## tetragonal Y₄ZrN₅ (I4/m, No. 87), (100) surface plane, half a layer of YN termination above ZrN
r²SCAN results
work function φ: 1.8 eV

## AlB2-type TaB₂, (101̄0) surface plane, half a layer of Ta termination above B
r²SCAN results
mean in-plane tensile surface stress: 3.8 N/m

## rhombohedral Y₂Zr₃Zn₂ (R3m, No. 160), (011̄2) surface plane, Y termination above Y and Zr
r²SCAN results
work function φ: 3.0 eV

## hafnon (HfSiO₄), vacancy-phosphorus pair (VHf–PSi)
HSE06 results
remark: P_Si–v_Hf can rearrange into a lower defect
trap level Et − Ev (3−/1−): 1.89 eV
trap depth Ec − Et (3−/1−): 5.35 eV